First-principles data

## KLaTiNbO6 in F-43m, -0.8% uniaxial strain along [111]
PET-MAD-S 1.6 (machine-learned potential) results
E_strained − E_unstrained: 0.468 meV/atom
uniaxial stress (+ tensile, − compressive): -1.678 GPa

## cubic barium stannate in Pm-3m, uniaxial strain ε = -1.5% along [001]
PET-OMat-S (machine-learned potential) results
E_strained − E_unstrained: 2.296 meV/atom
uniaxial stress (+ tensile, − compressive): -3.395 GPa

## Nb3ZrO8 in Cmmm, +3.6% biaxial strain in the (010) plane, other dimensions held
DFT (PBEsol) results
E_strained − E_unstrained: 50.30 meV/atom
mean biaxial stress (tension positive): 20.22 GPa

## zinc-blende cadmium telluride in F-43m, uniaxial strain ε = -0.5% along [111]
DFT (PBEsol) results
E_strained − E_unstrained: 0.189 meV/atom
uniaxial stress (+ tensile, − compressive): -0.252 GPa

## rutile tin dioxide in P4_2/mnm, uniaxial strain ε = -3% along [001]
rigid-ion Morse (force field) results
E_strained − E_unstrained: 12.45 meV/atom
uniaxial stress (+ tensile, − compressive): -11.20 GPa

## TiOF in R-3m, +1% biaxial strain in the (0001) plane
PET-OMat-S (machine-learned potential) results
E_strained − E_unstrained: 0.639 meV/atom
mean biaxial stress (tension positive): 1.186 GPa

## HfTiO4 in Pc, +1.5% uniaxial strain along [001]
PET-OMat-S (machine-learned potential) results
E_strained − E_unstrained: 2.267 meV/atom
uniaxial stress (+ tensile, − compressive): 4.365 GPa

## Si2GeN4 in P2_1/m, uniaxial strain ∥ [100]: +2%, transverse dimensions constant
PET-OMat-S (machine-learned potential) results
E_strained − E_unstrained: 4.594 meV/atom
uniaxial stress (+ tensile, − compressive): 6.546 GPa